ωB97M-V//ωB97X-D3(BJ) run on gas-phase reaction e + WFCl₅ → WFCl₄ + Cl⁺ + 2e (remark: not checked against measurements) finished: thermochemical threshold energy at 0 K = 14.97 eV